First-principles data

At the rev-vdW-DF2//r2SCAN+rVV10 level, the reaction Ru(cymene)(chd) → Ru(chd)* + cymene* (Ru(cymene)(chd) = (1,3-cyclohexadiene)(p-cymene)ruthenium) at a full inhibitor layer of aniline (bound by aniline → C6H6N* + ½ H2; 4.5 per nm²), less one molecule per cell, on pristine (100) surface of TiN (in-plane cell area 1.78 nm²) (remark: not checked against measurements; from a constrained structure, not a true saddle; the inhibitors move aside, over an unknown barrier) shows a transition-state energy relative to the separated reactants of 4.78 eV and an E_TS(inhibited) − E_TS(uninhibited), each at its best site of 4.76 eV.